DFT results

CdInS2Cl [P2/m, #10] by LDA -> theoretical band gap 0.60 eV
ordered ZrS1.5Se0.5, sheet, strained +0.8% along both in-plane axes by HSE06 -> theoretical minimum direct energy gap 1.964 eV
MoTi [Pm-3m, #221], with the lattice vectors of NbTi by BLYP -> electronic density of states near the Fermi level (within about 0.2 eV) 2.123 states/eV per atom, average Fermi velocity 3.546 10⁵ m/s, stiffness matrix element C11 127.2 GPa, stiffness matrix element C12 93.88 GPa, stiffness matrix element C44 -13.14 GPa
GaSc5N6 [Amm2], -1% biaxial strain in the (001) plane by PET-OMAD-S (machine-learned potential) -> cell volume per atom 12.7 Å3/atom
ordered Ge0.5Sn0.5O2 [F-43m, #216] by HSE06 -> theoretical band gap 3.89 eV
RhCoPt2 [C2/m], -1% uniaxial strain along [001] by PBEsol -> electronic density of states near the Fermi level (within about 0.2 eV) 1.423 states/eV per atom, average Fermi velocity 3.010 10⁵ m/s, spin polarization around the Fermi energy -12.71 %, maximum local spin moment 1.968 μ_B, strain-induced change in total energy 1.413 meV per atom, uniaxial stress (tension positive) -3.392 GPa
ordered Hf0.2Ti0.8N [R-3m, #166] by PBEsol -> formation enthalpy -1.89 eV per atom
ordered In0.5Al0.5Sb [P3m1, #156] by PW91 -> theoretical minimum direct energy gap 0.450 eV